r²SCAN+rVV10 gives Ba4SbAsO (I4mm) a DOS effective mass md* of the conduction band of 0.32 mₑ, an effective density of states in the conduction band at room temperature of 4.6e+18 per cm³, an energy difference between the first and second conduction bands of 0.38 eV, a hole eff. mass of 0.39 mₑ, a valence band DOS mass of 0.86 mₑ and a VB effective density of states at room temperature of 2e+19 per cm³. r²SCAN+rVV10 predicts that RbCuI2Cl6 (P-1) has a shortest Cu–Cl bond length of 2.17 Å, a shortest I–Cl bond length of 2.45 Å and a shortest Rb–Cl bond length of 3.24 Å. r2SCAN meta-GGA gives SmRu2 (Fd-3m) an unscreened free-electron (Drude) plasma energy of 3.94 eV, a first (lowest) plasmon energy of 10.38 eV, a LSPR quality factor −ε′/ε″ (λ = 633 nm) of 0.56, a total solar absorptance of an opaque surface of 31 %, a T_vis of a 10 nm film of 14 % and an interband ε2 averaged over 800–2500 nm of 65. r2SCAN meta-GGA gives GaMn₅ (Cmmm, orthorhombic) a Mn 3d projected DOS at the Fermi level (states/eV per Mn atom) of 0.43, a Ga 4s projected DOS at the Fermi level (states/eV per Ga atom) of 0.021 and a Ga 4p projected DOS at the Fermi level (states/eV per Ga atom) of 0.34. r2SCAN meta-GGA predicts that Al₂PtRhCo₂Mn₂ (P-4m2, tetragonal) has a d ln μ/d ln V of the magnetic moment μ of 0.58 and a bulk modulus of 182 GPa. r²SCAN+SOC predicts that CsAc(SeO4)2 (P-3) has a valence-band spin-splitting energy of 0.00 meV, a valence-band spin-splitting constant of 0.00 eV Å, a conduction-band spin splitting of 0.00 meV and a spin-splitting coefficient α for conduction electrons of 0.00 eV Å. r2SCAN meta-GGA gives the Mössbauer hyperfine parameters of 193Ir in AlPdIrMg (F-43m, cubic) an isomer shift (IS) at the Ir site relative to Ir metal of -0.12 mm/s and an iridium quadrupole splitting Δ of 0.00 mm/s. r2SCAN meta-GGA gives Cu₂P₇ (C2/m, monoclinic) a bulk modulus of 77.4 GPa. r²SCAN+rVV10 gives C₁₈H₁₂O₁₄Yb₂ (P-1, triclinic) a separation of the two highest valence bands in the VBM spin channel of 0.17 eV. r2SCAN meta-GGA predicts that Sc₃Y₂ (I4/mmm, tetragonal) (remark: metallic, and in good metals electrons carry most of the heat) has a Pugh's ductility index (B/G) of 1.62, a longitudinal speed of sound of 4.83 km s⁻¹, a transverse wave speed cT of 2.81 km s⁻¹, a vm of 3.12 km s⁻¹, a ΘD of 303 K and a lower limit of lattice thermal conductivity of 0.62 W/(m·K). r²SCAN+rVV10 predicts that PdYBaSe₃ (P2₁/m, monoclinic) has a per-atom electron population of the occupied Ba(5p) states of 6.0, an EF-referenced center of mass of the occupied Ba 5p partial DOS of -13.13 eV, a per-atom electron population of the occupied Y(4d) states of 1.8, a per-atom electron population of the occupied Pd(4d) states of 9.2, an EF-referenced center of mass of the occupied Pd 4d partial DOS of -2.56 eV and a per-atom electron population of the occupied Se(4p) states of 4.9. r²SCAN+U shifted to the HSE06 gap gives MnTe2O5 (P42/nbc) a refractive index at 589 nm (E ⊥ c) of 2.00 and a refractive index at 589 nm for light polarized along c of 2.17. r²SCAN+rVV10 predicts that SnAgK₂Cl₈ (P-1, triclinic) has a hole effective mass mh* at 7° to the [1−10] axis of 13 mₑ. r2SCAN meta-GGA predicts that ScCm2NbO7 (Imma) has a per-atom electron population of the occupied Sc(3d) states of 1.1, a barycentre of the filled part of the Sc 3d band referenced to the valence band edge Ev of -3.13 eV, a Cm 6d orbital occupancy per atom of 1.1, a centre of the filled Cm 6d band with respect to the valence band maximum of -3.65 eV, a Cm 5f orbital occupancy per atom of 7.1 and a centre of the filled Cm 5f band with respect to the valence band maximum of -1.30 eV. r²SCAN+rVV10 predicts that sodium lanthanum disulfide (R-3m, rhombohedral) has a shortest La–S bond length of 2.89 Å and a shortest Na–S bond length of 2.97 Å. r²SCAN+rVV10 shifted to the HSE06 gap gives MnCe₂Tl₂Se₆ (C2/m, monoclinic) a calculated optical absorption onset relative to Eg of 0.11 eV, a photon energy at which the direct absorption coefficient reaches 10 μm⁻¹ of 1.35 eV, an α_dir(589 nm) of 12 per μm and a η_max of an ideal 0.5 μm thick solar cell (direct transitions only) of 29.7 %. r2SCAN meta-GGA predicts that InTiFe₂ (P4/mmm, tetragonal) has an interband part of Im ε(ω) at a photon energy of 0.5 eV of 59, an interband part of Im ε(ω) at a photon energy of 0.75 eV of 31, an interband part of Im ε(ω) at a photon energy of 1 eV of 30, an interband part of Im ε(ω) at a photon energy of 1.25 eV of 27, an interband part of Im ε(ω) at a photon energy of 1.5 eV of 25 and an interband part of Im ε(ω) at a photon energy of 2 eV of 15. r2SCAN meta-GGA gives Zn₃La₂Si (Fmmm, orthorhombic) a d ln μ/d ln V of the magnetic moment μ of 1.96 and a bulk modulus of 66.0 GPa. r2SCAN meta-GGA predicts that SrLiP (P-6m2, hexagonal) has an average volume per atom of 22.5 Å³ per atom. r2SCAN meta-GGA gives AlGaHf₄ (P4/mcc, tetragonal) a per-atom electron population of the occupied Al(3p) states of 2.5 and an EF-referenced center of mass of the occupied Al 3p partial DOS of -2.29 eV. r2SCAN meta-GGA predicts that AlAgPd₄ (P4/mmm, tetragonal) has an average net Bader charge per Pd atom of -0.54 e, an average net Bader charge per Ag atom of 0.13 e and an average net Bader charge per Al atom of 2.05 e. r2SCAN meta-GGA gives GaRh₂CoSc₄ (R-3m, rhombohedral) a principal component of the electric field gradient at the cobalt site of 0.61 ×10²¹ V/m², a ηQ(Co) of 0.00, a modulus of the cobalt nuclear quadrupole coupling e²Qq/h of 6.24 MHz, a Co NQR frequency ν_NQR (highest line) of 1.34 MHz, a principal component of the electric field gradient at the rhodium site of -0.84 ×10²¹ V/m² and a ηQ(Rh) of 0.00. r2SCAN meta-GGA predicts that Zn₆Pr₂Ge₃ (P-62m, hexagonal) has a density of states at the Fermi level of 0.12 per eV per atom. r²SCAN+rVV10 predicts that TiHg₃O₂F₆ (R-3m, rhombohedral) has a principal component of the electric field gradient at the titanium site of -0.62 ×10²¹ V/m², a ηQ(Ti) of 0.00, a modulus of the titanium nuclear quadrupole coupling e²Qq/h of 3.68 MHz, a Ti NQR frequency ν_NQR (highest line) of 0.789 MHz, a principal component of the electric field gradient at the oxygen site of -17.3 ×10²¹ V/m² and a ηQ(O) of 0.00.